First-principles data

r²SCAN+rVV10 gives K-doped tetragonal (P42/nmc) ZrO₂ with K on 6.25% of cation sites and compensating vacancies on 4.69% of O sites (stress-free, one quasi-random Zr30K2O61 cell) (remark: the tetragonal cell is distorted, and is tetragonal only on average; nearer to cubic than to tetragonal) an average Bader charge per K atom of 0.82 e, an average Bader charge per Zr atom of 2.69 e and an average Bader charge per O atom of -1.35 e.